{"formula": "Pd₂Ti₄N₃", "sg": "#164", "xc": "r2SCAN", "bulk modulus B0 [GPa]": 217}
{"formula": "TlFe(CO₃)(TeO₃)", "sg": "#1", "xc": "r2SCAN+U+rVV10", "bulk modulus B0 [GPa]": 37}
{"formula": "WNiB₂", "sg": "#63", "xc": "r2SCAN", "bulk modulus B0 [GPa]": 329}
{"formula": "Ba₃SnSe₃S", "sg": "#160", "xc": "r2SCAN+rVV10", "bulk modulus B0 [GPa]": 35}
{"formula": "AgInGeS₄", "sg": "#82", "xc": "r2SCAN", "bulk modulus B0 [GPa]": 36}
{"formula": "Ta₇V₃O₂₀", "sg": "#65", "xc": "r2SCAN", "bulk modulus B0 [GPa]": 214}
{"formula": "YFe₅Sn", "sg": "#129", "xc": "r2SCAN", "bulk modulus B0 [GPa]": 100}
{"formula": "C3F4", "sg": "Pbcn", "xc": "r2SCAN+rVV10", "bulk modulus B0 [GPa]": 16}
{"formula": "CsCo₂₀As₆", "sg": "#8", "xc": "r2SCAN", "bulk modulus B0 [GPa]": 54}
{"formula": "Co₄IrPt₄", "sg": "#63", "xc": "r2SCAN", "bulk modulus B0 [GPa]": 235}
{"formula": "Pt₄InGe₃", "sg": "#36", "xc": "r2SCAN", "bulk modulus B0 [GPa]": 147}
{"formula": "SrPdO₃", "sg": "#62", "xc": "r2SCAN+rVV10", "bulk modulus B0 [GPa]": 132}